1. Li3AgAuF5 (Imm2): vdW-DF2 energy of formation -2.38 eV/atom
2. Co3Ni5Si3Ge (Pm): TPSS (remark: doubtful: it includes the strain energy of another functional's geometry) energy of formation -0.49 eV/atom
3. Na3In2Cl5 (C2/m), with the lattice vectors of Na3Ag2Cl5: PBE0@PBE theoretical smallest direct gap 3.961 eV
4. BaCaNb2O6 (P4/mmm), ε_biax = +1.5% in the (110) plane: revPBE density of states within about 0.2 eV of the Fermi level 0.254 states/eV per atom
5. MnSe (P6_3/mmc): DFT-PBE (remark: not the ground state) net moment 1.95 μB/atom
6. ordered Mg0.2Cd0.8S (I-4): PET-MAD-S 1.6 (machine-learned potential) volume 24.8 Å³/atom
7. WC-type NbN (P-6m2): PBE+rVV10L density of states within about 0.2 eV of the Fermi level 0.113 states/eV per atom
8. beta-Ge3N4 (P63/m), -0.8% uniaxial strain along [0001]: DFT-PBE static permittivity 10.3; vs expt.: Ge3N4 (phase not stated): static permittivity = 6.5 (film)